Computed values

Crystal; Symmetry; System; Theory; IP [eV]
Br3ClMgRb2 (100); Immm, No. 71; 7.5 Å thick film; HSE12+SOC; 6.41